Li3N [Pm-3m], +1.5% uniaxial strain along [001] by MS-PBEl → calculated direct band gap 1.754 eV
Ga2TaAsO8 [Cmmm], -3.6% (010) biaxial strain, out-of-plane dimension fixed by LDA → calculated direct band gap 1.693 eV